First-principles data

pristine Ru(0001), reaction TiCl4 → TiCl3* + Cl* at a full inhibitor layer of aniline (bound by aniline → C6H6N* + ½ H2; 1.9 per nm²), less one molecule per cell,, surface cell area 1.57 nm² by optB88-vdW//r2SCAN+rVV10 (remark: not checked against measurements; from a constrained structure, not a true saddle; other bonds change too) => transition-state energy relative to the separated reactants -2.87 eV, change in transition-state energy due to the inhibitor (inhibited − uninhibited, most favorable site on each) -0.20 eV
the gas-phase dissociative ionization e⁻ + PF2Cl → PFCl + F⁺ + 2 e⁻ by CCSD(T)//ωB97X-D3(BJ) (remark: not checked against measurements) => thermochemical onset at 0 K 22.64 eV
coherently strained Ag on Fe(100) by r2SCAN+rVV10 (remark: this method missed its lab check on wetting) => film growth energy per atom for ML 1 with unstrained bulk metal as the reference (negative sign = wetting) -0.22 eV, formation energy per atom of monolayer 2 relative to the unstrained bulk metal -0.04 eV, formation energy per atom of monolayer 3 relative to the unstrained bulk metal 0.02 eV, Δγ for the first monolayer, bulk-metal reference -0.42 J/m2, monolayer binding energy per adatom, relative to atoms in vacuum, for the first ML (> 0 if bound) 3.39 eV, E_buried − E_overlayer per film atom, for the first monolayer under the top substrate layer 1.25 eV
dissociation of SnF(NH2)3⁺ into SnF(NH2)2 and NH2⁺ in the gas phase by ωB97M-V//ωB97X-D3(BJ) (remark: not checked against measurements) => dissociation energy at 0 K 5.24 eV